{"compound": "CrVO4-type GaPO4", "space_group": "Cmcm", "method": "DFT-PBEsol", "elastic Debye temperature [K]": 627.4}
{"compound": "InScN2", "space_group": "P-3m1", "method": "rev-vdW-DF2", "elastic Debye temperature [K]": 451.8}
{"compound": "Cu7Co intermetallic", "space_group": "No. 139", "method": "PET-OMat-S (machine-learned potential)", "elastic Debye temperature [K]": 358.5}
{"compound": "CoPt3 intermetallic", "space_group": "No. 221", "method": "optB88-vdW", "elastic Debye temperature [K]": 288.6}
{"compound": "Al6PAs2Sb3", "space_group": "No. 8", "method": "PET-MAD-S 1.6 (machine-learned potential)", "elastic Debye temperature [K]": 330.8}
{"compound": "Hf6Zn4CdSi (hafnium zinc cadmium silicide)", "space_group": "No. 65", "method": "DFT (r2SCAN)", "elastic Debye temperature [K]": 238.3}
{"compound": "Rh5Ni intermetallic", "space_group": "No. 65", "method": "DFT-PBEsol", "elastic Debye temperature [K]": 489.2}
{"compound": "Hf3Ga3Al2 intermetallic", "space_group": "No. 47", "method": "hybrid DFT (HSE06)", "elastic Debye temperature [K]": 362.1}
{"compound": "La3Pd4Ag4 intermetallic", "space_group": "No. 71", "method": "DFT (r2SCAN)", "elastic Debye temperature [K]": 177.3}
{"compound": "Mg4La2PtAg intermetallic", "space_group": "No. 38", "method": "hybrid DFT (HSE06)", "elastic Debye temperature [K]": 241.9}
{"compound": "BaSnCl4 (barium tin chloride)", "space_group": "No. 123", "method": "DFT (LDA)", "elastic Debye temperature [K]": 202.5}
{"compound": "La4Au3Pb intermetallic", "space_group": "No. 25", "method": "DFT-PBEsol", "elastic Debye temperature [K]": 134.7}
{"compound": "BaIn2O4 (barium indium oxide)", "space_group": "No. 139", "method": "r2SCAN+D3(BJ)", "elastic Debye temperature [K]": 370.4}
{"compound": "Zr3Pt2NiGe3 (zirconium platinum nickel germanide)", "space_group": "No. 156", "method": "DFT-PBEsol", "elastic Debye temperature [K]": 340.7}
{"compound": "MgZn4SSe4", "space_group": "No. 119", "method": "DFT-PBEsol", "elastic Debye temperature [K]": 274.2}
{"compound": "Cu8AgAu intermetallic", "space_group": "No. 10", "method": "DFT (r2SCAN)", "elastic Debye temperature [K]": 300.4}
{"compound": "CrSn2TaO8 (chromium tin tantalum oxide)", "space_group": "No. 71", "method": "DFT-PBEsol", "elastic Debye temperature [K]": 540.1}
{"compound": "Mg3ZnSe3Te", "space_group": "Pmm2", "system": "on the lattice of Cd3ZnSe3Te", "method": "DFT-PBEsol", "elastic Debye temperature [K]": 236.1}
{"compound": "MgCu2SiS4", "space_group": "No. 121", "method": "DFT (LDA)", "elastic Debye temperature [K]": 369.7}
{"compound": "Ti2TaIr intermetallic", "space_group": "No. 123", "method": "PET-MAD-S 1.6 (machine-learned potential)", "elastic Debye temperature [K]": 314.5}
{"compound": "Cr2Mo5 intermetallic", "space_group": "No. 12", "method": "DFT-PBEsol", "elastic Debye temperature [K]": 476.4}
{"compound": "Al4BAs3Sb2", "space_group": "No. 8", "method": "MACE-MPA-0 (machine-learned potential)", "elastic Debye temperature [K]": 318.9}
{"compound": "MgAl2PbO6", "space_group": "R3", "method": "DFT-PBEsol", "elastic Debye temperature [K]": 612.5}
{"compound": "CsLiHgTe2 (cesium lithium mercury telluride)", "space_group": "No. 119", "method": "AM05", "elastic Debye temperature [K]": 145.2}
{"compound": "MoMnIrGe (molybdenum manganese iridium germanide)", "space_group": "No. 216", "method": "DFT-PBEsol", "remark": "doubtful", "elastic Debye temperature [K]": 392.9}
{"compound": "CrTa4NbB6 (chromium tantalum niobium boride)", "space_group": "No. 10", "method": "DFT-PBEsol", "elastic Debye temperature [K]": 564.4}
{"compound": "YInMn2O7 (yttrium indium manganese oxide)", "space_group": "No. 74", "method": "DFT-PBEsol", "elastic Debye temperature [K]": 625.3}
{"compound": "SrSnTi2O6", "space_group": "R3", "method": "DFT (r2SCAN)", "elastic Debye temperature [K]": 402.4}
{"compound": "ZnSiN2", "space_group": "R3m", "method": "DFT-PBEsol", "elastic Debye temperature [K]": 668.9}
{"compound": "MgCrCo2B4", "space_group": "Pmmm", "method": "DFT-PBEsol", "elastic Debye temperature [K]": 729.1}
{"compound": "Rb4CdAs2 (rubidium cadmium arsenide)", "space_group": "No. 166", "system": "in the unit cell of K4CdAs2", "method": "hybrid DFT (HSE06)", "elastic Debye temperature [K]": 141.4}
{"compound": "9R-ZnS", "method": "DFT-PBEsol", "elastic Debye temperature [K]": 354.9, "experiment": "ZnS (phase not stated): Debye temperature 336 K (from elastic constants extrapolated to 0 K)"}